DFT results

DFT (r2SCAN) predicts that the (100) surface of lautite (CuAsS) (Pnma) (5.6 Å film) (remark: doubtful: it includes the strain energy of another functional's geometry) has a surface energy of 0.47 J/m2.
PET-OMat-S (machine-learned potential) predicts that chalcopyrite GaP0.5As0.5 (1 1 0) (I-42d) (film thickness 9.8 Å) has a surface energy of 0.63 J/m2.
DFT (PBE) gives beta-TaNO (0 0 1) (P21/c) (film thickness 7.7 Å) (remark: doubtful: it includes the strain energy of another functional's geometry) a surface energy of 1.52 J/m2.
optB86b-vdW gives CrTiC2 (11-20) (R-3m) (film thickness 8.8 Å) (remark: doubtful: it includes the strain energy of another functional's geometry) a surface energy of 3.14 J/m2.
DFT (PBEsol) predicts that ordered PtGe0.5Si0.5 (0 0 1) (P21/c) (film thickness 7.3 Å) has a surface energy of 1.50 J/m2.
PET-OMat-S (machine-learned potential) predicts that BiInAg (1 0 0) (Imm2) (film thickness 4.8 Å) has a surface energy of 0.41 J/m2.
DFT (PBEsol) gives Heusler Ga2IrLi (1 1 0) (film thickness 6.4 Å) a surface energy of 1.16 J/m2.
MACE-MPA-0 (machine-learned potential) predicts that zinc-blende AlAs (1 1 0) (film thickness 12.0 Å) has a surface energy of 0.65 J/m2.
PBE+D3 predicts that CuPt-ordered GaAs0.5Sb0.5 (11-20) (R3m) (film thickness 8.5 Å) (remark: doubtful: it includes the strain energy of another functional's geometry) has a surface energy of 0.61 J/m2.
DFT (PBEsol) gives L10 AgAu (1 1 0) (film thickness 6.2 Å) (remark: doubtful: it includes the strain energy of another functional's geometry) a surface energy of 1.42 J/m2.
PET-OMat-S (machine-learned potential) predicts that Zn2Cu5 (0 0 1) (C2/m) (film thickness 17.5 Å) has a surface energy of 1.54 J/m2.
DFT (r2SCAN) gives the (100) surface of rutile VO2 (P42/mnm) (11.3 Å film) a surface energy of 0.73 J/m2.